formula  symmetry  case  theory  Bader charge of Ti at the site nearest the fault plane [e]  d$_{min}$(Ti–As) at the site closest to the fault plane [Å]  off-center displacement of Ti at the site closest to the fault plane [Å]  Bader charge of Ti far from the fault [e]  shortest nearest-neighbour distance d(Ti–As) at a site remote from the fault [Å]  off-center displacement of Ti far from the fault [Å]
boron arsenide (BAs)  F$\bar{4}$3m, No. 216  Ti solute atom at an B lattice site, coherent TB on (111),, a rotation twin, charge +1  r²SCAN (VASP)  1.4  2.324  0.98  1.4  2.329  0.92